r2SCAN predicts that the point defect Sb_Te in WMo2S5Te (space group P3m1) (1 in 7) (remark: doubtful: it includes the strain energy of another functional's geometry) has an energy of substitution of 0.92 eV.

HSE06 predicts that the point defect Ir_Rh in RhZn7 (space group Fm-3m) (1 in 4) has an energy of substitution of 0.66 eV.

PBEsol gives the point defect Ga_Pt in PtZn7 (space group Fm-3m) (1 in 4) an energy of substitution of 1.74 eV.

PBEsol gives the point defect C_N (site 1 of 6) in In5Al3N8 (space group Pm) (1 in 16) an energy of substitution of 3.53 eV.

PET-OMAD-S+D3(BJ) (machine-learned potential) gives the point defect Se_S in Pd3AgS4 (space group P42/m) (1 in 16) an energy of substitution of 0.42 eV.

SevenNet-l3i5 (machine-learned potential) gives vanadium incorporated on the hafnium sublattice in HfAsP (space group P4/nmm) (1 in 8) an energy of substitution of 1.42 eV.

MACE-MPA-0+D3(BJ) (machine-learned potential) gives the point defect Sb_P in cristobalite-type PNO (space group I212121) (1 in 12) an energy of substitution of 3.63 eV.

PBEsol predicts that the point defect Cd_Sc in ScInGaN3 (space group Cc) (1 in 6) has an energy of substitution of 5.77 eV.

r2SCAN+D4 predicts that the point defect P_Se (next to 4 Mg) in Mg2HgZn2Se5 (space group I-4m2) (1 in 25) (remark: doubtful: it includes the strain energy of another functional's geometry) has an energy of substitution of 3.19 eV.

PET-OMAD-S (machine-learned potential) predicts that the point defect Ga_V in D022 vanadium trialuminide (space group I4/mmm) (1 in 9) has an energy of substitution of 1.74 eV.

r2SCAN predicts that Au substituting for Co in C15 TiCo2 (space group Fd-3m) (1 in 16) (remark: doubtful: it includes the strain energy of another functional's geometry) has an energy of substitution of -0.87 eV.

MACE-MPA-0+D3(BJ) (machine-learned potential) gives the point defect Cd_Ti in Ti3InN (space group R-3m) (1 in 21) an energy of substitution of 2.46 eV.